Calculated properties

1. (010)-oriented LaCuO₃ surface (Ama2), 19.0-Å-thick slab: DFT (PBEsol) surface energy 1.0 J/m²
2. (110)-oriented AuSn₄Sb₃ surface (Pmn2₁), 12.0-Å-thick slab: DFT (PBEsol) ionization potential 4.4 eV
3. V4CrIr5 (P4/mmm): PET-OMat-S (machine-learned potential) volume 14 Å³ per atom
4. (110)-oriented Nb₈Au surface (I4/mmm), 13.7-Å-thick slab: r2SCAN+SOC density of states within about 0.2 eV of the Fermi level 1.087 states/eV per atom
5. HfZrTiTe₆ (Cm), nanosheet, 2 monolayers: rev-vdW-DF2 work function 5.1 eV
6. (001)-oriented titanium monoarsenide surface (P2₁3), 10.0-Å-thick slab: HSE06 hybrid DFT (remark: doubtful: it includes the strain energy of another functional's geometry) surface energy 1.2 J/m²
7. YSc₅Ga₂N₈ (Cm), neutral vacancy on the N sublattice (site 8 of 8), 48-atom host supercell: DFT (PBEsol) theoretical widest gap near the Fermi level 0.650 eV, theoretical gap between filled and empty levels 0.000 eV
8. AlB2-type ZrB2 (P6/mmm), Cu substituting for Zr, 25% Cu: DFT (PBEsol) density of states within about 0.4 eV of the Fermi level 0.250 states/eV per atom
9. TiTa₄NbGe₃ (R3): MS1 formation energy 0.0 eV per atom
10. (10-10)-oriented Mn₂Co₃Ge surface (P-3m1), 6.9-Å-thick slab: HSE06 hybrid DFT density of states within about 0.2 eV of the Fermi level 0.275 states/eV per atom, spin polarisation near the Fermi level -1.51 %, largest spin moment on one atom 4.110 μB
11. Fr2Li2ZnHgSe4 (C222): DFT (PBEsol) theoretical band gap 1.1 eV
12. AlN (P42/mnm): HSE06 hybrid DFT lattice constant a 5.281 Å, lattice constant c 3.097 Å
13. Ca₄BiTe₂I (I4/mmm), Sn replacing Bi, 1-in-4 replacement: DFT-LDA net spin moment of the cell 0.998 μB, largest spin moment on one atom 0.582 μB
14. (001)-oriented Ti₃MoRh surface (Cmcm), 4.4-Å-thick slab: r2SCAN meta-GGA density of states within about 0.2 eV of the Fermi level 0.858 states/eV per atom
15. (001)-oriented Nb₂Mo surface (I4/mmm), 14.6-Å-thick slab: WC density of states within about 0.2 eV of the Fermi level 1.041 states/eV per atom
16. (010)-oriented potassium nitrite surface (P2₁/c), 4.8-Å-thick slab: HSE06 hybrid DFT theoretical band gap 4.7 eV